{"compound": "WOCl4 adsorbed on Si(100)-(2×1), with one H on each dimer atom", "system": "coverage 0.85 per nm², intact", "method": "r²SCAN+rVV10", "remark": "the gap nearly closes, so it's sensitive to the cell and method", "deformation energy of the substrate [eV]": 0.04, "ΔE_def of the adsorbate [eV]": 0.04, "interaction energy (E_int) of the distorted fragments, adsorbate and surface [eV]": -0.76, "E_ads,nl (nonlocal dispersion part of the adsorption energy) [eV]": -0.41, "change in zero-point vibrational energy on adsorption [eV]": 0.01, "highest-frequency harmonic mode of the adsorbate [cm^-1]": 1044}
{"compound": "CF2 on non-crystalline SiO2 with 2.1 O–SiMe3 and 2.1 OH per nm²", "system": "coverage 0.69 × 10¹⁴ cm⁻², molecular state", "method": "r²SCAN+rVV10", "remark": "one small patch, and a learned potential made the glass; the surface is metastable, as it has a lower form; at best metastable, as a reacted form is lower in r2SCAN+rVV10", "deformation energy of the substrate [eV]": 0.08, "ΔE_def of the adsorbate [eV]": 0.00, "interaction energy (E_int) of the distorted fragments, adsorbate and surface [eV]": -0.41, "E_ads,nl (nonlocal dispersion part of the adsorption energy) [eV]": -0.18, "change in zero-point vibrational energy on adsorption [eV]": 0.04, "highest-frequency harmonic mode of the adsorbate [cm^-1]": 1232}
{"compound": "SiH2(NHtBu)2 adsorbed on hydroxylated monoclinic HfO2(-111), with 2.3 terminal OH and 2.3 bridging OH per nm²", "system": "coverage 0.76 × 10¹⁴ cm⁻², molecular state", "method": "r²SCAN+rVV10", "deformation energy of the substrate [eV]": 1.33, "ΔE_def of the adsorbate [eV]": 3.98, "interaction energy (E_int) of the distorted fragments, adsorbate and surface [eV]": -7.02, "E_ads,nl (nonlocal dispersion part of the adsorption energy) [eV]": -0.94}